{"formula": "bare m-HfO2(-111) surface", "case": "surface Hf atom (bonded to 6 O, and to Si of the adsorbate; 1.3 Å below the adsorbate-free surface's top heavy atom) beside reacted Si2H6 (split into SiH3 (on O) and SiH3 (on Hf)), adsorbed at a surface density of 0.76 × 10¹⁴ per cm²", "xc": "r²SCAN ΔSCF on r²SCAN+rVV10 geometries", "remark": "its lab check passed, but had no case like this; other products may be lower; less sure for a transition metal in a compound", "Hf 4f7/2 BE shift from the substrate signal [eV]": -0.26, "Hf 4f7/2 initial-state shift vs. the substrate line [eV]": -0.16, "core-hole screening contribution to the Hf 4f7/2 BE shift relative to the substrate signal [eV]": -0.10}